At the PBEsol level, the band of the C-C stretch of CH bonded to two C and Hf (the lower in wavenumber of 2 such; one mode per cell) at the reacting site after the step O-H* + O-Hf(C5H5)(NMe2)2* → (O)2Hf(C5H5)(NMe2)* + HNMe2 (earlier: HfCp(NMe2)3 binds at O-H and loses NMe2 as HNMe2) on amorphous SiO₂ with 4.1 OH/nm² (computational cell 1.5 nm² in area) (remark: such values missed their lab check in r2SCAN+rVV10; one small patch, and a learned potential made the glass; the product may have lower forms) shows a harmonic wavenumber of 1134 cm-1.